DFT results

At the RPBE level, C diffusion along the coincidence interface between Cu (111) and Ru (0001) (13:12 coincidence cell, rotation angle 16.1°, Ru strained by -2.7% and -2.7%) (remark: the same calculation in r2SCAN missed its lab check; an idealized interface; metastable, as the host can rebuild around the defect) shows a relative energy of substitutional C, referenced to the most stable C state there of 0.95 eV.